Computed values

We ran PET-MAD-S 1.6 (machine-learned potential) on cubic NaInGeF$_{6}$ (F$\bar{4}$3m) and found that its bulk modulus K is 35 GPa. When Al5PAs4 (R3m) is calculated with SevenNet-0+D3(BJ) (machine-learned potential), the bulk modulus K is 79 GPa.